[GGA-PBE] cobalt nickel silicide (CoNiSi4) in P4/mmm, Ag_Ni, 1 in 4: lattice constant a = 3.854 Å, lattice constant c = 5.472 Å, mean distance from the doped site to its 8 nearest neighbours = 2.509 Å, change in volume per atom = 4.289 %
[r²SCAN] cesium tantalum chloride (Cs2TaCl6) in Fm-3m, Sb_Ta, 1 in 4: lattice constant a = 10.44 Å, mean distance from the doped site to its 6 nearest neighbours = 2.659 Å, change in volume per atom = 2.288 %
[PBE+D3(BJ)] In2Ga2Se3Te in P3m1, Sb substituting for Te, 1 in 4: lattice constant a = 3.931 Å, lattice constant c = 16.75 Å, mean distance from the doped site to its 3 nearest neighbours = 2.839 Å, change in volume per atom = -0.719 %
[GGA-PBEsol] GeSb2SeTe3, nanosheet: lattice constant a = 4.140 Å, height between the outermost atoms = 10.63 Å
[GGA-PBE] intermetallic WPt3 in I4/mmm, Re_W, 11.1% Re: lattice constant a = 3.918 Å, lattice constant c = 8.068 Å, mean distance from the doped site to its 12 nearest neighbours = 2.800 Å, change in volume per atom = -0.171 %
[PBE+D3(BJ)] In2Ga6Te3Se5 in P3m1, Sn_Ga (site 1 of 6), 5.56% Sn: lattice constant a = 3.977 Å, lattice constant c = 32.67 Å, mean distance from the doped site to its 4 nearest neighbours = 2.823 Å, change in volume per atom = 0.847 %
[GGA-PBEsol] intermetallic Mn2NiZn in P4/mmm: lattice constant a = 2.893 Å, lattice constant c = 5.881 Å, density = 7.891 g/cm³, mean distance to the nearest neighbour = 2.499 Å, shortest distance between two atoms = 2.478 Å
[rev-vdW-DF2] beta-titanous chloride, Zr_Ti, 1 in 6: lattice constant a = 6.214 Å, lattice constant c = 5.718 Å, mean distance from the doped site to its 6 nearest neighbours = 2.505 Å, change in volume per atom = 2.364 %
[GGA-PBEsol] distrontium copper trioxide in Immm, Y_Sr, 25% Y: lattice constant a = 3.407 Å, lattice constant b = 3.854 Å, lattice constant c = 12.73 Å, mean distance from the doped site to its 7 nearest neighbours = 2.463 Å, change in volume per atom = -1.885 %
[GGA-PBE] TiNiSi2 in P4/mmm, Co substituting for Ni, 1 in 8: lattice constant a = 3.807 Å, lattice constant c = 3.539 Å, mean distance from the doped site to its 12 nearest neighbours = 2.608 Å, change in volume per atom = -0.160 %
[r²SCAN] scandium aluminum nitride (ScAlN2) in Cm: lattice constant a = 5.853 Å, lattice constant b = 10.08 Å, lattice constant c = 4.928 Å, density = 3.425 g/cm³, mean distance to the nearest neighbour = 1.936 Å, β of the conventional cell = 90.04 °
[DFT-LDA] Mg2SnSiN4 in I-4, S substituting for N, 1 in 16: lattice constant a = 4.736 Å, lattice constant c = 8.879 Å, mean distance from the doped site to its nearest neighbour = 2.181 Å, change in volume per atom = 4.305 %
[r²SCAN] copper indium tin oxide (CuInSn2O6) in R3: lattice constant a = 5.405 Å, lattice constant c = 14.73 Å, density = 6.840 g/cm³, mean distance to the nearest neighbour = 2.047 Å, mean distance from Sn to its 6 nearest neighbours = 2.089 Å
[GGA-PBEsol] intermetallic Co3Fe in Pm-3m: lattice constant a = 3.483 Å, density = 9.141 g/cm³, mean distance to the nearest neighbour = 2.463 Å, shortest distance between two atoms = 2.463 Å
[GGA-PBE] magnesium zinc sulfide (Mg2Zn3S5) in Cm: lattice constant a = 6.785 Å, lattice constant b = 3.918 Å, lattice constant c = 16.20 Å
[GGA-PBE] Lu4P2S3 in P-6m2, Si_P (site 2 of 2), 1 in 6: lattice constant a = 8.143 Å, lattice constant c = 3.697 Å, mean distance from the doped site to its 6 nearest neighbours = 3.099 Å, change in volume per atom = 1.018 %
[rev-vdW-DF2] hexagonal GST-124: lattice constant a = 4.287 Å, lattice constant c = 41.04 Å, density = 6.303 g/cm³, mean distance to the nearest neighbour = 3.008 Å, mean spacing of the layers = 13.68 Å; vs measured: a = 4.25, c = 41 Å (trigonal), density 6.467 g/cm³ (stable, layered, calculated from lattice parameters)
[r²SCAN] zinc-blende germanium carbide in F-43m, P_Ge, 1 in 16: lattice constant a = 4.548 Å, mean distance from the doped site to its 4 nearest neighbours = 1.832 Å, change in volume per atom = -1.505 %
[GGA-PBEsol] manganese iron germanide (MnFeGe4) in I422: lattice constant a = 5.839 Å, lattice constant c = 4.894 Å, density = 7.987 g/cm³, mean distance to the nearest neighbour = 2.496 Å, shortest distance between two atoms = 2.447 Å
[GGA-PBEsol] LiBiCl6 in R-3, Ni substituting for Li, 1 in 4: lattice constant a = 6.257 Å, lattice constant c = 17.03 Å, mean distance from the doped site to its 6 nearest neighbours = 2.303 Å, change in volume per atom = -1.918 %
[DFT-LDA] CZGeSe in I-4, Mn_Cu (site 1 of 2), 25% Mn: lattice constant a = 5.549 Å, lattice constant c = 11.01 Å, mean distance from the doped site to its 4 nearest neighbours = 2.392 Å, change in volume per atom = 2.434 %
[GGA-PBEsol] ThNi, (100) film, about 14 Å thick: lattice constant a = 4.166 Å, lattice constant b = 5.686 Å, mean distance to the nearest neighbour = 2.699 Å, height between the outermost atoms = 12.63 Å
[GGA-PBE] α-sodium ferrite in R-3m, P_O, 1 in 14 (remark: not the ground state): lattice constant a = 3.112 Å, lattice constant c = 16.42 Å, mean distance from the doped site to its 3 nearest neighbours = 2.259 Å, change in volume per atom = 4.552 %
[GGA-PBE] β-Ge3N4 in P63/m: lattice constant a = 8.127 Å, lattice constant c = 3.113 Å, density = 5.108 g/cm³, mean distance to the nearest neighbour = 1.853 Å, mean distance from Ge to its 4 nearest neighbours = 1.857 Å; vs measured: a = 8.028, c = 3.077 Å (β); Ge3N4 (phase not stated): density 5.24 g/cm³ (298 K)
[GGA-PBE] pyrite-type rhodium diselenide in Pa-3, Sb_Se, 12.5% Sb: lattice constant a = 6.140 Å, mean distance from the doped site to its 4 nearest neighbours = 2.597 Å, change in volume per atom = 2.139 %
[GGA-PBE] niobium hemicarbide in P-3m1, S_C, 16.7% S: lattice constant a = 3.187 Å, lattice constant c = 4.988 Å, mean distance from the doped site to its 6 nearest neighbours = 2.349 Å, change in volume per atom = 3.708 %
[GGA-PBE] cadmium zinc oxide (CdZnO2) in Pmc21: lattice constant a = 3.440 Å, lattice constant b = 6.072 Å, lattice constant c = 5.579 Å, density = 5.979 g/cm³, mean distance to the nearest neighbour = 2.057 Å, shortest distance between two atoms = 1.992 Å
[DFT-LDA] GaAlP2 in P3m1, N substituting for P (site 4 of 6), 1 in 18: lattice constant a = 3.782 Å, lattice constant c = 18.72 Å, mean distance from the doped site to its 4 nearest neighbours = 2.020 Å, change in volume per atom = -2.899 %
[GGA-PBEsol] Mg5S4Se in I-4m2: lattice constant a = 4.039 Å, lattice constant c = 28.46 Å
[GGA-PBE] In2AlAsSb2 in P3m1, Mg_In (next to 3 As and 1 Sb), 25% Mg: lattice constant a = 4.431 Å, lattice constant c = 11.14 Å, mean distance from the doped site to its 4 nearest neighbours = 2.722 Å, change in volume per atom = -1.335 %
[PBE+D3(BJ)] platinum palladium selenide (PtPdSe4) in P2/m, I_Se (next to 1 Pd and 2 Pt), 1 in 16: lattice constant a = 4.831 Å, lattice constant b = 3.790 Å, lattice constant c = 6.568 Å, mean distance from the doped site to its 3 nearest neighbours = 2.692 Å, change in volume per atom = 2.474 %
[r²SCAN] MoSi4C5 in P3m1, Ga substituting for Si (site 4 of 4), 1 in 16: lattice constant a = 3.110 Å, lattice constant c = 13.10 Å, mean distance from the doped site to its 4 nearest neighbours = 2.022 Å, change in volume per atom = 0.933 %